Simulation summary

| Crystal | Space group | System | Method | Remark | Result |
|---|---|---|---|---|---|
| reaction of the F⁻ anion with the silicon nitride model compound Si(NH₂)₂(OH)-NH₂ to break the Si–N bond under aqueous conditions | - | with 3 extra explicit water molecules and 1 M etchant, via an associative route | ωB97M-V/SMD//B3LYP-D4 | this method missed its lab check | G(product complex) − G(separated reactants) at 25 °C -3.3 kJ mol⁻¹ |
| polar Pca2₁ phase of HfO₂ with 3.12 cat.% Sr and compensating vacancies on 1.56% of O sites | - | ε = +1% (biaxial), (111) film, Hf₃₁SrO₆₃ SQS supercell, uniform P reversal, oxygen moving across the cation planes via a Pbcm structure | r²SCAN | the same calculation in r2SCAN+rVV10 missed its lab check; real films switch at far lower fields | homogeneous-switching coercive field from the path's steepest slope, forward 20.2 MV/cm; E_c (intrinsic, max. path slope, backward) 18.8 MV/cm |
| ethylenediamine-mediated hydrolysis of the organosilicate low-k model compound Si(CH₃)(OH)₂–OSiH₃ at its Si–O bond in aqueous medium | - | with 3 extra explicit water molecules and 1 M etchant, via an associative route | r²SCAN-D4/SMD//B3LYP-D4 | this method missed its lab check | complexation free energy at 25 °C (reactant complex minus separated reactants) -6.0 kJ mol⁻¹; ΔG_TS1 vs. isolated reactants (Si–O bond making plus 2 H transfers, T = 25 °C) 44.2 kJ mol⁻¹; relative Gibbs energy of the intermediate adduct (25 °C, separated reactants taken as zero) 39.7 kJ mol⁻¹; ΔG of TS2 vs. separated reactants (Si–O cleavage, 25 °C) 55.7 kJ mol⁻¹; G(product complex) − G(separated reactants) at 25 °C -4.1 kJ mol⁻¹ |
| gaseous BCl(NH3) | - | name: amminechloroboron | ωB97M-V//ωB97X-D3(BJ) | not checked against measurements | vertical ionization energy 7.28 eV; AIE 6.64 eV |
| bare Mo(110) slab | - | C atom (in C2H6Ga; bonded to 3 H and Ga) of the adsorbed product of the step GaMe3 → GaMe2* + Me*, adsorbate coverage of 0.89 per nm² | r²SCAN ΔSCF on r²SCAN+rVV10 geometries | not checked against measurements; the product may have lower forms | shift in carbon 1s binding energy from that of carbon bonded to 3 H and Ga in trimethylgallium vapour, on adding the work function of the surface without the adsorbate -1.50 eV; initial-state part of the C 1s shift (relative to C bonded to 3 H and Ga in gaseous GaMe3, after adding the adsorbate-free surface's work function) 0.85 eV; final-state (screening) part of the C 1s shift (relative to C bonded to 3 H and Ga in gaseous GaMe3, after adding the adsorbate-free surface's work function) -2.35 eV |
| gaseous GaMe2(hfac) | - | name: (hexafluoroacetylacetonato)dimethylgallium | ωB97M-V//ωB97X-D3(BJ) | - | cation relaxation energy (E_relaxed − E_neutral geometry) -0.55 eV; anion energy change on optimisation from the neutral molecule's geometry -0.50 eV |
| amorphous gallium zinc oxide with an atomic Ga:Zn ratio of 2:1 | - | O atom (bonded to 3 Ga at 1.88 to 1.95 Å), melt-quench model no. 1, without defects | HSE06 on r²SCAN geometries | such values missed their lab check; a learned potential made the glass | ¹⁷O quadrupole coupling constant (C_Q) 6.89 MHz |
| reaction CHCl₂I(g) + e⁻ → CHClI(g) + Cl⁻(g) | - | - | ωB97M-V//ωB97X-D3(BJ) | not checked against measurements | reaction threshold energy from thermochemistry at 0 K -0.43 eV |
| ordered Ga₀.₁₂₅Al₀.₈₇₅N | No. 8 | Cr substituting for Ga, chemically ordered alloy | HSE | this method missed its lab check on levels | luminescence band width at 300 K for capture of an electron by the defect with charge +1 0.69 eV |
| silicon (Si) | No. 227 | Ag interstitial at an extrinsic (111) SF, +1 charge state, referenced to its preferred site in the bulk | PBEsol on rescaled r²SCAN geometries (VASP) | not checked against measurements | segregation energy at a site with 4 silicon neighbours, 0.4 Å from the fault centre -0.037 eV; segregation energy at a site with 6 silicon neighbours, 3.1 Å from the fault centre -0.196 eV |
| H-terminated Ge(111) (one H per surface Ge atom) | - | etch step (*Ge)GeHCl2 + HF(g) → *GeH + GeHCl2F(g) (HF breaking the last Ge-Ge back bond), simulation box with 1.25 nm² in-plane area | HSE06-D3(BJ)//r²SCAN+rVV10 | not checked against measurements | pre-reaction adsorption energy (negative = favorable) -0.24 eV; net energy change from isolated reactants to isolated products 0.52 eV; final-state energy relative to the separated reactants (products still adsorbed) 0.16 eV; energy required to desorb the volatile reaction product 0.35 eV |
| antiparallel bilayer PtS₂ with AbC AcB stacking | - | P_⊥ = 2 GPa, sites bottom → top, anions uppercase | optB86b-vdW | not checked against measurements | potential step (top vacuum minus bottom vacuum) 135.6 mV; rigid-layer shear (C) mode frequency 25.7 1/cm; layer-breathing mode (LBM) frequency for rigid layers 41.5 1/cm; interlayer electrostatic potential difference (top minus bottom, averaged over each layer's atoms) 124.7 mV |